Crystal; Symmetry; Case; Method; Remark; D(E) averaged from about 0.4 eV below to about 0.4 eV above EF [states/eV per atom]
triclinic AgSb2F12; P-1, #2; (001) plane strained biaxially by +0.8%; HSE06+D3(BJ); doubtful: the average over energy may be far from the value at the Fermi level itself, and can even change the other way; 0.170